amorphous InGaZnO4 of low density (5.53 g/cm³), In atom (bonded to 6 O; 3.09 Å from the defect) at interstitial H (charge -1; as H on metal; nearest metals In at 2.0 Å, In at 2.0 Å, Zn at 2.4 Å, Zn at 2.9 Å and In at 3.1 Å)
functional: r²SCAN
remark: not checked against measurements; a learned potential made the glass; usually not the lowest form at this charge; without the cell's charged background, about 0.2 eV higher per unit of positive charge; with the core hole its sign may differ
initial-state In 1s binding-energy shift (relative to its element's mean in the defect-free film): -0.13 eV
initial-state In 1s binding-energy shift (relative to the same atom without the defect): 0.01 eV